## orthorhombic Ca3SiO in Pnma, no. 62, oxygen on the silicon site
r2SCAN with HSE06 band edges results
remark: further charges may be stable
unpaired-electron count n_unp at a net charge of +1: 1
unpaired-electron count n_unp at a net charge of 0: 0.00